Hf6Zr2C in Fm-3m by r2SCAN → energy of formation -0.16 eV per atom